DFT results

| Formula | System | Method | Remark | Result |
|---|---|---|---|---|
| amorphous SnO2 | one N2 molecule, at one cell's bottleneck, in a ring of 6 Sn and 6 O atoms, centred 1.28 Å from the nearest atom of the undisturbed glass, closest contact N to O 2.17 Å | r2SCAN on r2SCAN+rVV10 geometries | not checked against measurements; a learned potential made the glass; bonds of the glass change; for the intact gas, which may also react with the glass; a lower path may be missing | barrier to permeation (highest point of the easiest path through the glass, relative to the free gas) 5.19 eV; barrier to diffusion (highest point of the easiest path through the glass, relative to the lowest site) 2.84 eV |
| ZrSiO4 in non-crystalline form | one Ar atom, at one cell's bottleneck, in a ring of 2 Zr, 3 Si and 5 O atoms, centred 1.68 Å from the nearest atom of the undisturbed glass, closest contact Ar to O 2.59 Å | r2SCAN+rVV10 | not checked against measurements; a learned potential made the glass; bonds of the glass change | barrier to permeation (highest point of the easiest path through the glass, relative to the free gas) 2.58 eV; barrier to diffusion (highest point of the easiest path through the glass, relative to the lowest site) 2.33 eV; zero-point correction to the barrier to permeation 0.03 eV |
| GeS2 in non-crystalline form | one CO molecule, at the bottleneck of one simulation cell, centered 2.21 Å from the nearest atom of the unperturbed glass, shortest guest–host contact C···S 2.79 Å | PBE0-D3(BJ) on r2SCAN+rVV10 geometries | not checked against measurements; a learned potential made the glass | barrier to permeation (highest point of the easiest path through the glass, relative to the free gas) 0.51 eV; barrier to diffusion (highest point of the easiest path through the glass, relative to the lowest site) 0.77 eV |
| silicon-rich amorphous SiN:H network in which H makes up 13% of the atoms (Si52N56H16 cell) | one N2 molecule, at one cell's bottleneck, in a ring of 6 Si and 3 N atoms, centred 1.44 Å from the nearest atom of the undisturbed glass, closest contact N to N 2.18 Å | r2SCAN on r2SCAN+rVV10 geometries | not checked against measurements; the glass is a bond-switching model; for the intact gas, which may also react with the glass; the gas is partly an ion, which semilocal DFT favours | barrier to permeation (highest point of the easiest path through the glass, relative to the free gas) 5.07 eV; barrier to diffusion (highest point of the easiest path through the glass, relative to the lowest site) 4.50 eV |
| Sc2O3 in non-crystalline form | one triplet O2 molecule | PBE0-D3(BJ) on r2SCAN+rVV10 geometries | not checked against measurements; a learned potential made the glass; the search can miss sites where the gas takes an electron or reacts; for the intact gas, which may also react with the glass; may be too low, as a cell with no path isn't counted; in some cells what the saddle joins is unconfirmed, or the gas is partly an ion, which semilocal DFT favours, or some of the gas's spin passes to the glass, or a lower path may be missing, or the top is approximate, as no saddle converged, or one of the path's saddles is unconfirmed, so the barrier may be too low | barrier to permeation (highest point of the easiest path through the glass, relative to the free gas, median over 4 cells) 4.47 eV; barrier to diffusion (highest point of the easiest path through the glass, relative to the lowest site, median over 4 cells) 2.73 eV |
| WO3 in non-crystalline form | one N2 molecule, at the bottleneck of one simulation cell, centered 2.89 Å from the nearest atom of the unperturbed glass, shortest guest–host contact N···O 3.00 Å | r2SCAN on r2SCAN+rVV10 geometries | not checked against measurements; a learned potential made the glass; its cells are open ones, with large voids; what the saddle joins is unconfirmed; a lower path may be missing; the top is approximate, as no saddle converged | barrier to permeation (highest point of the easiest path through the glass, relative to the free gas) -0.02 eV |
| borosilicate glass (Si30B8O72 model, Si:B = 15:4) | one CO2 molecule, at one cell's bottleneck, in a ring of 6 Si, 1 B and 7 O atoms, centred 1.88 Å from the nearest atom of the undisturbed glass, closest contact C to O 2.43 Å | r2SCAN+rVV10 | not checked against measurements; the glass is a bond-switching model | barrier to permeation (highest point of the easiest path through the glass, relative to the free gas) 0.98 eV; barrier to diffusion (highest point of the easiest path through the glass, relative to the lowest site) 1.46 eV; zero-point correction to the barrier to permeation 0.05 eV |
| amorphous MgSiO3 | one triplet O2 molecule, at one cell's bottleneck, in a ring of 1 Mg, 4 Si and 5 O atoms, centred 1.8 Å from the nearest atom of the undisturbed glass, closest contact O to Mg 2.14 Å | r2SCAN+rVV10 | not checked against measurements; a learned potential made the glass; the search can miss sites where the gas takes an electron or reacts; a lower path may be missing | barrier to permeation (highest point of the easiest path through the glass, relative to the free gas) 2.77 eV; barrier to diffusion (highest point of the easiest path through the glass, relative to the lowest site) 2.87 eV; zero-point correction to the barrier to permeation 0.07 eV |
| La2Si2O7 in non-crystalline form | one H2O molecule, at one cell's bottleneck, in a ring of 2 La, 3 Si and 5 O atoms, centred 1.6 Å from the nearest atom of the undisturbed glass, closest contact H to O 1.39 Å | r2SCAN on r2SCAN+rVV10 geometries | not checked against measurements; a learned potential made the glass; bonds of the glass change; for the intact gas, which may also react with the glass; a lower path may be missing | barrier to permeation (highest point of the easiest path through the glass, relative to the free gas) 1.24 eV; barrier to diffusion (highest point of the easiest path through the glass, relative to the lowest site) 2.06 eV |
| amorphous SiOₓ with x = 1.75 (modelled as Si40O70) | one HF molecule | PBE0-D3(BJ) on r2SCAN+rVV10 geometries | not checked against measurements; the glass is a bond-switching model; in some cells one of the path's saddles is unconfirmed, so the barrier may be too low | barrier to permeation (highest point of the easiest path through the glass, relative to the free gas, median over 5 cells) 0.20 eV; barrier to diffusion (highest point of the easiest path through the glass, relative to the lowest site, median over 5 cells) 0.57 eV |